Calculated properties

clean (111)-oriented copper surface, one impact of a neutral 25 eV Xe atom, impacting along the normal, in-plane distances 0.71 Å and 1.90 Å from two uppermost Cu atoms, at 0 K, when the force on the projectile peaks | r2SCAN molecular dynamics (remark: one trajectory, not a mean) | projectile force F<sub>proj</sub> 30.8 eV/Å | distance between the projectile and the nearest Cu atom 1.76 Å | depth of the impinging particle referenced to the topmost atom of the host (positive downwards) -1.38 Å | kinetic energy E<sub>kin</sub> of the bombarding particle 11.72 eV